PBEsol run on nickel [Fm-3m], atomic S_ads on the (111) face, unreconstructed, with the A step (close-packed, with a square microfacet), on the vicinal (557) surface with terraces 12.0 Å wide, one S per 7.3 Å of step, with S at the step, bonded to 2 Ni of the step's foot, 2 Ni of the step's edge and 1 Ni of the terrace finished: magnetic moment of S = 0.0 μB